Computed values

## cubic cadmium(II) sulfide (F4̄3m, No. 216)
DFT (PBE) results
calculated bandgap: 1.03 eV
measured: band gap 2.4 eV (sphalerite)

## HfZrSe2Te2, sheet, +1.5% biaxial strain in its plane
DFT (PBEsol) results
calculated bandgap: 0.00 eV

## GaAl₂P₂As (Imm2, No. 44)
HSE06@PBE results
calculated bandgap: 2.10 eV

## CuPt-ordered AlInP₂ (R3m, No. 160), at 1 GPa
GW (G0W0@PBEsol) results
calculated bandgap: 1.94 eV
measured: Al0.5In0.5P (alloy, F-43m): smallest direct gap 2.61 eV (film, 6e+17 carriers per cm³, p-type cladding layer in laser structure, photoreflectance)

## WMoS2Se2, sheet, +3.2% uniaxial strain along a shortest lattice vector
hybrid DFT (HSE06) results
calculated bandgap: 1.88 eV

## Sn₈CuAu (C222, No. 21), -2% uniaxial strain along [100]
DFT (PBEsol) results
calculated bandgap: 0.00 eV

## Ba2SnTiO6 (Fm-3m), +1% biaxial strain in the (001) plane
GLLB-SC results
calculated bandgap: 4.62 eV

## HfWO5 (Pmn21)
HSE06@PBE results
calculated bandgap: 2.57 eV